Simulation summary

## the gas-phase dissociative ionization e⁻ + AlCl(NMe2)2 → AlCl(NMe2)⁺ + NMe2 + 2 e⁻
ωB97M-V//ωB97X-D3(BJ) results
remark: not checked against measurements
thermodynamic energy threshold E_thr at 0 K: 10.96 eV

## gas-phase ion-pair dissociation e⁻ + POCl → PCl⁺ + O⁻ + e⁻
PBE0-D3(BJ)//ωB97X-D3(BJ) results
remark: not checked against measurements
thermodynamic energy threshold E_thr at 0 K: 14.17 eV

## dissociative attachment of a free electron to an isolated TeH molecule to form Te⁻ and H
CCSD(T)//ωB97X-D3(BJ) results
remark: not checked against measurements
thermodynamic energy threshold E_thr at 0 K: 0.83 eV

## gas-phase dissociative ionization e⁻ + RuCpMe(CO) → RuMe(CO) + Cp⁺ + 2 e⁻
ωB97M-V//ωB97X-D3(BJ) results
remark: not checked against measurements
thermodynamic energy threshold E_thr at 0 K: 12.09 eV

## gas-phase dissociative electron attachment e⁻ + MoCl4(OEt) → MoCl3(OEt) + Cl⁻
ωB97M-V//ωB97X-D3(BJ) results
remark: not checked against measurements
thermodynamic energy threshold E_thr at 0 K: -1.31 eV

## gas-phase ion-pair formation e⁻ + InMe2(vinyl) → InMe2⁺ + C2H3⁻ + e⁻
ωB97M-V//ωB97X-D3(BJ) results
remark: not checked against measurements
thermodynamic energy threshold E_thr at 0 K: 8.21 eV

## gas-phase ion-pair dissociation e⁻ + FeBr2(CO)2 → FeBr(CO)2⁺ + Br⁻ + e⁻
PBE0-D3(BJ)//ωB97X-D3(BJ) results
remark: not checked against measurements
thermodynamic energy threshold E_thr at 0 K: 7.31 eV

## gas-phase dissociative electron attachment e⁻ + CoCl2(tmeda) → CoCl(tmeda) + Cl⁻, tmeda: tetramethylethylenediamine
ωB97M-V//ωB97X-D3(BJ) results
remark: not checked against measurements
thermodynamic energy threshold E_thr at 0 K: 0.71 eV

## gas-phase dissociative electron attachment e⁻ + Ir(OMe)2 → Ir(OMe)⁻ + OCH3
B2GP-PLYP-D3(BJ)//ωB97X-D3(BJ) results
remark: not checked against measurements; a ground state's spin is unsure; spin-contaminated
thermodynamic energy threshold E_thr at 0 K: 2.46 eV

## gas-phase ion-pair dissociation e⁻ + AlF3(CO) → AlF2(CO)⁺ + F⁻ + e⁻
r2SCAN-D4//ωB97X-D3(BJ) results
remark: not checked against measurements
thermodynamic energy threshold E_thr at 0 K: 10.95 eV

## gas-phase dissociative electron attachment e⁻ + CuCp2 → CuCp⁻ + Cp
ωB97M-V//ωB97X-D3(BJ) results
remark: not checked against measurements; a structure keeps a stray imaginary mode
thermodynamic energy threshold E_thr at 0 K: 1.16 eV

## the gas-phase dissociative ionization e⁻ + CHCl2I → CHClI⁺ + Cl + 2 e⁻
ωB97M-V//ωB97X-D3(BJ) results
thermodynamic energy threshold E_thr at 0 K: 11.15 eV

## gas-phase dissociative ionization e⁻ + ZnEt(SiMe3) → ZnEt⁺ + SiMe3 + 2 e⁻
PBE0-D3(BJ)//ωB97X-D3(BJ) results
remark: not checked against measurements
thermodynamic energy threshold E_thr at 0 K: 9.70 eV

## Co(OAc)(g) + e⁻ → Co(g) + OAc⁻(g)
PBE0-D3(BJ)//ωB97X-D3(BJ) results
remark: not checked against measurements
thermodynamic energy threshold E_thr at 0 K: 0.60 eV

## process WCl5(AsH3)(g) + e⁻ → WCl4(AsH3)(g) + Cl⁺(g) + 2e⁻
ωB97M-V//ωB97X-D3(BJ) results
remark: not checked against measurements
thermodynamic energy threshold E_thr at 0 K: 15.49 eV

## dissociative ionization of gas-phase P(O)H by electron impact to give PH⁺ + O + 2e⁻
ωB97M-V//ωB97X-D3(BJ) results
remark: not checked against measurements
thermodynamic energy threshold E_thr at 0 K: 15.90 eV